Computed values

We ran r2SCAN+rVV10 on rescaled PBEsol geometries on the step running along the [1-11] direction on the (110) facet of W (tungsten) (space group No. 229) (unreconstructed, monatomic step, from vicinal (4 3 -1), terrace width 9.0 Å) (remark: such dipoles came out smaller than the few measured ones) and found that its step dipole moment per period (positive if it lowers the work function) is 0.200 D.